Computed values

formula; space group; system; theory; calculated E_gap [eV]
Sr2AlNbO6; Fm-3m; +1% biaxial strain in the (110) plane, other dimensions held; HSE06; 4.43
CuAg3Cl4; #121; (100) biaxial strain, ε_∥ = +3.6%, ε_⊥ = 0; HSE06; 2.14